First-principles data

amorphous InGaZnO₄, Zn atom (bonded to 3 O; to 4 O without the defect; 2.57 Å from the defect) at interstitial H (charge -1; as a hydroxyl; nearest metals Zn at 2.1 Å, Ga at 2.4 Å, In at 2.5 Å, Zn at 2.6 Å and Zn at 2.7 Å); HSE06 on r2SCAN geometries (remark: such values missed their lab check; a learned potential made the glass; metals trap two of the electrons, and in HSE06 such forms are almost never as stable as charge +1; includes a lasting rearrangement of the glass; the sign means little, as η is near 1); zinc-67 quadrupolar coupling C_Q: -15.1 MHz